Calculated properties

[MS-B86bl] (1 0 1) tetragonal U3Si surface, d_slab = 9.7 Å: work function = 3.4 eV
[HSEsol] Hf3NiSi3 (C2/m): density of states within about 0.4 eV of the Fermi level = 0.319 states/eV per atom
[r2SCAN] tetragonal ordered CdS0.25Se0.25Te0.5 (P-4m2, #115), V(Se)×, 32-site supercell, all Δμ = 0 relative to the elemental phases: formation energy = 2.9 eV
[optPBE-vdW] (1 1 0) orthorhombic K3NbSe2Te2 surface (Fmm2, #42), d_slab = 8.1 Å (remark: doubtful: it includes the strain energy of another functional's geometry): surface energy = 0.3 J/m2
[HSE06] tetragonal K2OsO2Cl4 (I4/mmm, #139): calculated smallest direct gap = 3.456 eV
[HSE06] (1 0 0) monoclinic Na2CN2 surface (C2/m, #12), d_slab = 7.1 Å: mean distance to the nearest neighbour = 1.702 Å, distance between the film's outermost nuclei = 6.357 Å, shortest distance between two atoms = 1.227 Å
[HISS] (0 1 0) monoclinic ordered Cd0.5Hg0.5S0.25Te0.75 surface (Cm, #8), d_slab = 11.2 Å (remark: doubtful: it includes the strain energy of another functional's geometry): surface energy = 0.2 J/m2
[GW (G0W0@r²SCAN)] (0 1 0) monoclinic Ga2SSeTe surface (Cm, #8), d_slab = 5.8 Å: calculated band gap = 3.8 eV
[HSE06] W8Ru (I4/mmm), (110) surface, 13.3 Å film (remark: doubtful: it includes the strain energy of another functional's geometry): surface energy = 3.8 J/m2
[r2SCAN] Rh4PtGa5 (P4/mmm): volume = 14 Å³/atom
[HISS] tetragonal CaBi (P4/mmm, #123), C(i)×, simulation box of 32 atoms (remark: doubtful): density of states within about 0.4 eV of the Fermi level = 0.276 states/eV per atom
[LDA] cubic PbGa2O4 (Fd-3m, #227) (remark: doubtful: it includes the strain energy of another functional's geometry): formation energy = -1.8 eV/atom
[PBEsol] orthorhombic FeIrCo4 (Pmmm, #47) (remark: not the ground state): longitudinal speed of sound in a polycrystal = 5.621 km/s, transverse speed of sound in a polycrystal = 3.103 km/s, elastic Debye temperature = 460.6 K
[HSE06] trigonal PbSe (P-3m1, #164), V(Se)×, Pb-rich environment, 36 atoms per supercell (remark: doubtful: it includes the strain energy of another functional's geometry): formation energy = 1.1 eV
[PBEsol] orthorhombic ordered EuZn2Si0.5Ge1.5 (Amm2, #38) (remark: doubtful: the cell and its end members may not have kept one structure): energy of mixing from EuZn2Si2 and EuZn2Ge2 in the I4/mmm structure = 2.189 meV/atom
[LDA] (10-10) hexagonal YPtSn surface (P-62m, #189), d_slab = 6.4 Å: work function = 3.6 eV
[r2SCAN] Ca2MnWO6 (P21/c), Nb substituting for W, 1 in 4 (remark: not the ground state): net spin moment of the cell = 19 μB, largest spin moment on one atom = 4.200 μB
[PBEsol] (1 0 0) tetragonal HfTaC2 surface (P4/nmm, #129), d_slab = 8.0 Å: calculated band gap = 0.0 eV
[r²SCAN-L] Ti6AuAs2 (P31m), neutral Ti-on-As antisite, 27-atom cell, from the pure elements (remark: doubtful: it includes the strain energy of another functional's geometry): formation energy = 3.6 eV
[r2SCAN] monoclinic CrRh2Pt3 (Cm, #8) (remark: doubtful): density of states within about 0.4 eV of the Fermi level = 1.185 states/eV per atom, spin polarisation near the Fermi level = 33.17 %, largest spin moment on one atom = 2.872 μB
[PBEsol] cubic Sr2UNiO6 (Fm-3m, #225) (remark: doubtful): hole mass (harmonic mean over directions) = 2.139 m_e, largest spin moment on one atom = 1.429 μB
[SevenNet-0 (machine-learned potential)] orthorhombic K2CuBr3 (Pnma, #62), I(Br) (site 1 of 3), 1 in every 24 substituted: substitution energy = 0.5 eV
[r2SCAN] trigonal MgScPt (P31m, #157), Pd(Pt) (next to 6 Mg and 3 Sc), 1 in every 18 substituted: density of states within about 0.4 eV of the Fermi level = 0.717 states/eV per atom
[HSE06] monoclinic TlTe (C2/c, #15), Cd(Tl), 1 in every 16 substituted: substitution energy = -0.3 eV